According to r2SCAN with a full core hole, an O atom (neighbours Zn at 1.99 Å (which has 4 O), In at 2.03 Å (4 O), In at 2.09 Å (6 O)) in amorphous InGaZnO4 cooled from the melt at 270 K/ps (defect-free, quenched sample 7, 1 eV broadening, energy scale calibrated to ZnO's measured peak) (remark: such values missed their lab check; a learned potential made the glass) has a leading-edge position of the O K-edge XAS at σ_abs = 0.25 Mb of 530.94 eV, a centre of gravity of the oxygen K-edge X-ray absorption spectrum over 528–548 eV of 538.02 eV, a X-ray absorption peak energy E_p (O K edge, 1st of 3 peaks) of 533.1 eV, an O K-edge XAS peak position (peak 2 of 3) of 535.7 eV and an energy of the 3rd of 3 peaks in the O K-edge XAS spectrum of 538.1 eV.